| Formula | Symmetry | Functional | E_form [eV atom⁻¹] | experiment |
|---|---|---|---|---|
| β-ZrF4 | - | r²SCAN | -4.04 | formation enthalpy -3.962 eV/atom (β, monoclinic, single crystal, 298.15 K) |
| Ca3Sn2Se5 | R-3m | r2SCAN+rVV10 | -1.55 | - |
| tetragonal Li2Al5H | No. 107 | r²SCAN | -0.09 | - |
| LiYZnTe3 | Cmc21 | r2SCAN+rVV10 | -1.13 | - |
| hexagonal TaWTe2 | No. 174 | rev-vdW-DF2 | -0.05 | - |
| cubic Ba4PdHg3 | No. 229 | r2SCAN+rVV10 | -0.54 | - |
| Sr3V2O8 | R-3m | r²SCAN | -3.12 | - |
| orthorhombic SiCl2 | No. 62 | r2SCAN+rVV10 | -1.18 | - |
| cubic Laves phase HfZn2 | - | r²SCAN | -0.29 | - |
| monoclinic KTaMoO6 | No. 6 | r²SCAN | -2.52 | - |
| cubic PaScOs2 | No. 225 | r²SCAN | -0.37 | - |
| BeTi3N4 | R3m | r²SCAN | -1.68 | - |
| monoclinic Ba2SrCrN3 | No. 11 | r2SCAN+rVV10 | -0.99 | - |
| Zr3PdPt2Sn3 | P3m1 | r2SCAN+rVV10 | -1.06 | - |
| tetragonal NiPdZn2 | No. 123 | r²SCAN | -0.40 | - |
| inverse Heusler Fe2RhGe | - | PBE | -0.20 | - |